First-principles data

* third transition state in the aqueous cleavage of the Si-O bond of SiF-O at a bridgehead of the cage Si(OSiH2O)3SiH (a cluster model of SiO2) by HF, 3 further explicit waters, etchant at 1 mol/L, associative path; at this point: Si-O breaks: ωB97M-V/SMD//B3LYP-D4 Si-O WBO (bond to leaving group) 0.25, central Si atomic charge (IAO) 2.00 e, leaving-oxygen IAO charge -0.87 e
* hydroxylated monoclinic HfO2(-111), with 2.3 terminal OH and 2.3 bridging OH per nm², reaction O-H* + SnBr4 → O-SnBr3* + HBr (first ligand exchange), 1.31 nm² cell: rev-vdW-DF2//r²SCAN+rVV10 (remark: r2SCAN+rVV10 missed its lab check on barriers; a lower path may exist) activation energy (from an intermediate) 1.03 eV, energy of the activated complex with the isolated reactants taken as zero -0.44 eV, reverse energy barrier starting from an intermediate 1.11 eV, largest energy rise from any state to any later state along the reaction coordinate, including product desorption 1.35 eV
* anatase TiO2 (I41/amd) with Ta at 1.56% of the Ti positions and a dopant density of 4.6 × 10²⁰ /cm³, without spin-orbit coupling, periodic arrangement of neutral dopant atoms, undoped bulk r2SCAN cell dimensions: r²SCAN (remark: the same calculation in HSE06 missed its lab check) EF relative to the VB edge 2.795 eV, m*e,opt 0.774 m0, intraband plasma frequency 0.903 eV
* amorphous sp²-bonded BN, reaction B-N + H2S → B-SH + H-N of one molecule with one B-N bond, at one 1.46 Å bond picked as typical, with the attacked B bonded to 3 N, and the leaving N to 3 B at angles of 121° and 129° to the bond: PBE0-D3(BJ) on r²SCAN+rVV10 geometries (remark: the glass is a bond-switching model) calculated Eg(Γ) before the molecule arrives 4.21 eV, calculated HOMO–LUMO gap of the reactant-complex cell at Γ 4.20 eV, calculated Γ-point band gap of the cell at the transition state 4.21 eV, calculated HOMO–LUMO gap of the product cell at Γ 4.29 eV
* Ti5Si3 [P63/mcm], diffusion of interstitial C, along the [001] axis of most rapid transport, exposed to CH4 and H2 at 1 bar each, treated as a dilute solid solution with no compound precipitation: r²SCAN + harmonic transition-state theory (remark: not checked against measurements; a lower path may have been missed; beyond the dilute limit, so only a formal value) log10 P (permeability in atoms/m/s, T = 100 °C) -5.6, log10 P (permeability in atoms/m/s, T = 400 °C) 9.0, log10 P (permeability in atoms/m/s, T = 800 °C) 16.0
* an Al vacancy near the interface of Al2O3 on Al0.25Ga0.75N(0001), 6.0 Å into the Al0.25Ga0.75N from interface 1, the Ga face, (0001), of Al0.25Ga0.75N against Al2O3, at a site bonded to 4 N: TASK (remark: one site in one model; the defect moves or rebonds away from this site; the same calculation in HSE06 missed its lab check) Et − Ev (+3/0), Al0.25Ga0.75N 0.38 eV
* aqueous half-reaction [WO2F2(OH)(H2O)]⁻ + H⁺ + e⁻ ⇌ [WOF2(OH)2]⁻ + H2O: r²SCAN-D4/SMD//B3LYP-D4 with no outer waters (remark: the same calculation in ωB97M-V/SMD missed its lab check; the method's mean absolute error on like measurements is 0.26 V) standard reduction potential vs. SHE -0.84 V
* zinc-blende GaAs, Zn_Ga–V_As center, charge +2, atom: Ga with 3 As at 2.39 to 2.40 Å, 3.0 Å from the defect: r²SCAN ΔSCF (remark: such values missed their lab check, which had only other elements; one k-point can split like atoms by about 0.3 eV) initial-state contribution to the Ga 2p core-level shift relative to the perfect crystal 1.05 eV